We ran r²SCAN on Sc4AsTe3 [Cmmm] and found that its bulk modulus B0 is 71 GPa.

We ran PET-OMAD-S (machine-learned potential) on Ca3Cd2Cu2As4 [P-3m1] and found that its bulk modulus B0 is 60 GPa.

When SrRhSi [P4/nmm] is calculated with SevenNet-0 (machine-learned potential) (remark: doubtful: it relaxed to a cell whose proportions differ from the given one's by over 8%), the bulk modulus B0 is 40 GPa.

We ran r²SCAN on CaRh2O6 [P-31m] (remark: doubtful) and found that its bulk modulus B0 is 110 GPa.

We ran PET-OMAD-S (machine-learned potential) on cubic perovskite BaNbO₃ [Pm-3m] and found that its bulk modulus B0 is 178 GPa.

When MgCu2SiTe3Se [Cm] is calculated with GGA-PBEsol, the bulk modulus B0 is 57 GPa.

We ran PET-OMAD-S (machine-learned potential) on K₂HfNbO₆ [Fm-3m] and found that its bulk modulus B0 is 160 GPa.

We ran MACE-MPA-0 (machine-learned potential) on SrPd₂Ga [R-3m] and found that its bulk modulus B0 is 50 GPa.